Simulation summary

crystal, space group, system, method, remark, result
amorphous In-Ga-Zn oxide (In:Ga:Zn = 3:2:1), -, "O atom (bonded to 2 In and 1 Ga; 2.62 Å from the defect) at interstitial H (charge -1; as a hydroxyl; nearest metals Ga at 2.3 Å, In at 2.5 Å, Ga at 2.5 Å, In at 2.6 Å and In at 2.9 Å)", HSE06 on r2SCAN geometries, "such values missed their lab check; a learned potential made the glass; metals trap two of the electrons, and in HSE06 such forms are almost never as stable as charge +1; includes a lasting rearrangement of the glass", ¹⁷O quadrupole coupling C_Q (eQV_zz/h) 5.28 MHz
2H-AlN, -, "C substituting for Al, charge 0, Cs symmetry, local vibrational mode: the 3rd highest of 3, mostly of atoms other than the defect's C, in a phonon gap", HSE06 at r2SCAN's lattice, "its lab check passed, but had no case like this", harm. freq. 596 1/cm
"GaN (0001) face bearing H2O on one in four first-layer Ga atoms and OH on all the others, once Cl has displaced 8.6 OH/nm²", -, "reaction OH(surface) + HCl(g) → Cl(surface) + H2O(g), in-plane supercell area: 1.05 nm2", HSE06//r2SCAN+rVV10, "not checked against measurements; a rebuilt layer, which a real surface needn't reach; the polar slab has an unscreened field; the starting surface has a lower form", "integral reaction energy at this coverage, averaged from zero coverage -0.32 eV; incremental reaction energy, averaged from 5.7 per nm² up to this coverage 0.18 eV"
reaction Rh(CH2CHCHCH2)(Cp)* → Rh(CH2CHCHCH2)* + (Cp)* on Rh(111) precovered with 1.9 (Cp) per nm², -, periodic surface cell of 1.57 square nanometres, optB88-vdW//rev-vdW-DF2, "the same calculation in rev-vdW-DF2 missed its lab check on clean surfaces' barriers; an adsorbate's ring lies on the surface, and has nearly left its metal; an adsorbed state may be short-lived; no saddle, as the path falls straight to the products", "maximum energy along the proposed reaction path, relative to the adsorbed reactant 0.01 eV"
t-phase HfO2 (space group P42/nmc) with 3.12 cation% Y and 3.12 cation% V, -, "zero stress, one Hf30YVO64 special quasirandom structure (SQS)", GGA-PBEsol, "the same calculation in r2SCAN+rVV10 missed its lab check; the tetragonal cell is distorted, and is tetragonal only on average; the cell is held, and may deform if free; linear only in small fields", "mean strain-clamped static permittivity, electronic plus ionic 34.7; minimum principal static dielectric constant (clamped, constant strain) 20.0; intermediate principal low-frequency dielectric constant at constant strain, ionic plus electronic 38.6; highest principal static relative permittivity at constant strain 45.5"
TaN, P-62m, "Y migration by the vacancy mechanism, on Ta's site, paired with a vacancy of Ta", PBEsol on r2SCAN geometries, the same calculation in r2SCAN missed its lab check; may not be converged with the cell's size, activation energy of diffusion at a fixed vacancy concentration 3.98 eV
"fluorinated anatase TiO2(001), with 4.7 terminal F per nm²", -, "recoil ejection of O from the surface, single trajectory, O bonded to 3 Ti atoms of the slab and 1.90 Å lower than the highest atom, given 13.44 eV of kinetic energy along the outward normal, 1.28 nm² supercell, T = 0 K", r2SCAN molecular dynamics, -, local magnetic moment in the atomic spheres of the O at 48.29 fs 1.26 μB; local magnetic moment in the atomic spheres of the O at 65.35 fs 1.33 μB
H interstitial in amorphous In-Ga-Zn-O (In:Ga:Zn = 4:1:1), -, "Δμ = 0 relative to ½H2, EF = CBM, sample 3 with 174 atoms", DD-PBE0, a learned potential made the glass; not checked against measurements, "formation energy of the energetically most favourable site, charge +1 -0.98 eV"
"the aqueous oxidation of the Si-Si bond of Si(OH)2-Si on an edge of a ten-atom cage cut from silicon and capped with H, as on a (100) face (a cluster model of silicon) by H2O2 with F⁻", -, "3 further explicit waters, etchant at 1 mol/L, its parts already together, multistep oxidation", r2SCAN-D4/SMD//B3LYP-D4, this method missed its lab check; the change with temperature is unreliable, log10 of the pseudo-first-order Eyring rate constant per bond in s⁻¹ at 80 °C and 1 mol/L preassociated etchant 6.4
AlF3, -, "F primary knock-on atom (PKA), α-AlF3, CN = 2 (Al), 176 atoms, 0 K, knock-on ~3° off a bond direction, heading into the bonded neighbour, 3° from the closest bond, θc = 124°, miss distance 0.1 Å to the Al atom 1.8 Å in front, one MD run with 56.3 eV PKA energy", r2SCAN molecular dynamics, the pseudopotentials are a few % off in the closest collision, time of maximum E_pot 70.7 fs; PKA displacement magnitude Δr at maximum E_pot 0.88 Å; d_min(Al–Al) reached in the cell 2.52 Å; minimum Al–F distance reached in the cell 0.96 Å; d_min(F–F) reached in the cell 1.44 Å
excess oxygen atom in a-Mo36Si18N46, -, "averaged over supercells, no ZPE correction", RPBE on rescaled r2SCAN geometries, "not checked against measurements; the glass itself settled at a saddle, which makes this unsure; a most stable site has a host atom moved to another place, and a lower one may have been missed; for H in metallic glasses such barriers are mostly above the measured ones; a learned potential made the glass", activation energy of the diffusion coefficient 2.93 eV
α-cristobalite SiO2(101) with 4.9 Q³ silanols/nm², -, "C atom (in C12H14Hf; bonded to H, 2 C and Hf; one of 8 alike) of the adsorbed product of the step O-Hf(MeCp)2(OMe)* + H → O-Hf(MeCp)2* + MeOH (earlier: Hf(MeCp)2Me(OMe) binds at O-H and loses Me as CH4), surface concentration Γ = 0.61 nm⁻²", r2SCAN ΔSCF on r2SCAN+rVV10 geometries, not checked against measurements; the product may have lower forms, "core-level C 1s binding-energy shift (relative to C bonded to H, 2 C and Hf in gaseous Hf(MeCp)2Me(OMe), a mean over 4 such atoms) -0.13 eV; initial-state part of the C 1s shift (relative to C bonded to H, 2 C and Hf in gaseous Hf(MeCp)2Me(OMe), a mean over 4 such atoms) 0.45 eV; final-state (screening) part of the C 1s shift (relative to C bonded to H, 2 C and Hf in gaseous Hf(MeCp)2Me(OMe), a mean over 4 such atoms) -0.58 eV"
a-In-Zn-O (cation ratio In:Zn = 1:3), -, "Zn atom (bonded to 5 O; 3.18 Å from the defect) at an O vacancy holding one H (charge -1; as H on metal; the missing O was bonded to 1 In and 3 Zn; nearest metals Zn at 1.9 Å, Zn at 2.0 Å, Zn at 2.1 Å, In at 2.2 Å and Zn at 3.1 Å)", r²SCAN, "such values missed their lab check; a learned potential made the glass; it may ionize in a larger cell; metals trap two of the electrons, and in HSE06 such forms are almost never as stable as charge +1", zinc-67 quadrupolar coupling C_Q 20.4 MHz; quadrupolar asymmetry parameter ηQ 0.47
Pd2Si, P-62m, "Ge diffusion by exchange with a vacancy, Pd sublattice, paired with V_Pd, rich limits at the elemental references or the onset of spontaneous vacancy formation, other compounds not considered", r²SCAN, this method missed its lab check; diffusion in real samples may be far faster, "Ea for diffusion, equilibrium cv, Pd-rich 2.11 eV; Ea for diffusion, equilibrium cv, Si-rich 1.07 eV"
OH-decorated Ge dangling bond with three Ge back-bonds near the Al2O3/Ge(001) interface, -, 0.3 Å into the germanium from its upper (001) interface with Al2O3 (interface 1), r²SCAN, one site in one model; the passivant also bonds to other atoms; this method missed its lab check, "O–H bond length in charge state 0 0.966 Å; harmonic ν(O-H) at charge state 0 3742 1/cm; O-H stretching-mode wavenumber including anharmonicity, charge state 0 3569 1/cm; harmonic ν(O-D) at q = 0 2724 1/cm; O-D stretch frequency including anharmonicity, defect charge 0 2632 1/cm"
Ta/N co-doped SrZrO3 perovskite (1 Ta replacing Zr and 1 N replacing O per 8 f.u.), -, "most stable of the configurations tested, unstressed, P1 space group", r2SCAN+rVV10, not checked against measurements, O-projected weight of the valence band edge 0.46; N-projected weight of the valence band edge 0.40; Ta-projected weight of the valence band edge 0.10; zirconium character of the conduction-band-edge states 0.53; tantalum character of the conduction-band-edge states 0.35; oxygen character of the conduction-band-edge states 0.06